Simulation summary

LuPdSn in F-43m
functional: r2SCAN
G-modulus: 32 GPa
modulus of elasticity: 86 GPa

Ca(N3)2 in P-1
functional: r2SCAN
electronic dielectric permittivity εel (r2SCAN meta-GGA): 2.51

Ti3RuC3 in P4/mmm
functional: r2SCAN
magnetization M: 0.00 Bohr magnetons per atom

AgAsLi2 in Cmcm
functional: r2SCAN+rVV10
enthalpy of formation: -0.51 eV/atom